{"compound": "graphite (C)", "space_group": "P63/mmc", "system": "neutral point defect H_{i}, 48-atom supercell", "method": "LDA", "remark": "doubtful", "total magnetic moment per cell [μ_B]": 0.491, "maximum atom-resolved spin moment [μ_B]": 0.043}
{"compound": "Zr4PtZn intermetallic", "space_group": "C2/m", "method": "PBE", "DOS within ~0.2 eV of E_F [states/eV per atom]": 0.691}
{"compound": "RuVO4", "space_group": "Cmmm", "system": "(010) surface, 6.6 Å film", "method": "PBEsol", "surface energy σ [J m-2]": 0.70}
{"compound": "4H-SnS2", "space_group": "P63mc", "system": "sheet, 3 layers", "method": "PBE+D3", "electron affinity [eV]": 5.35, "experiment": "SnS2 (P-3m1): electron affinity = 4.24 eV"}